Computed values

r2SCAN+rVV10 on rescaled r2SCAN geometries predicts that interstitial F in Ta2C (space group P-3m1) (under 1 bar of F2, if no compound forms) (remark: not checked against measurements; beyond the dilute limit, so only a formal value) has a base-10 logarithm of the solid solubility of fluorine at 100 °C in atoms per matrix atom of 8.7, a base-10 logarithm of the solid solubility of fluorine at 400 °C in atoms per matrix atom of 2.6 and a base-10 logarithm of the solid solubility of fluorine at 800 °C in atoms per matrix atom of -0.2.

PBEsol on rescaled r2SCAN geometries predicts that the F(i) defect in V2N (space group P-31m) (under 1 bar each of HF and H2, if no compound forms) (remark: not checked against measurements) has a base-10 logarithm of the solid solubility of fluorine at 100 °C in atoms per matrix atom of -41.5, a base-10 logarithm of the solid solubility of fluorine at 400 °C in atoms per matrix atom of -25.4 and a base-10 logarithm of the solid solubility of fluorine at 800 °C in atoms per matrix atom of -17.8.